Simulation summary

Q: What does r2SCAN on geometries relaxed in each spin give for gaseous Ti(C14H24N)(C7H7) (C14H24N has SMILES Cc1c(C(C)(C)C)[n-]c(C(C)(C)C)c1C, C7H7 has SMILES C1=CC=C[CH-]C=C1) (from the crystal with space group P212121, 4 formula units per primitive cell, hypothetical packing copied from the Zr analogue)?
A: The energy of the S = 1 state relative to the S = 0 state is 104 kJ/mol.

Q: What does r2SCAN on an unrelaxed geometry taken from a crystal give for gaseous Ti(C11H23N2)2Cl2 (C11H23N2 has SMILES CCCCC(=NC(C)C)[N-]C(C)C) (from the crystal with space group Pccn, 4 formula units per primitive cell)?
A: The energy of the S = 1 state relative to the S = 0 state is 211 kJ/mol.

Q: What does r2SCAN on an unrelaxed geometry taken from a crystal give for gaseous Mo(C5H4tBu)2Br2 (from the crystal with space group P21212, 2 formula units per primitive cell)?
A: The energy of the S = 1 state relative to the S = 0 state is 112 kJ/mol.

Q: What does r2SCAN on geometries relaxed in each spin give for gaseous Ti(C5H4SiMe3)(C7H7) (C5H4SiMe3 has SMILES C[Si](C)(C)c1cc[cH-]c1, C7H7 has SMILES C1=CC=C[CH-]C=C1) (from the crystal with space group P21/c, 4 formula units per primitive cell, hypothetical packing copied from the Zr analogue)?
A: The energy of the S = 1 state relative to the S = 0 state is 102 kJ/mol.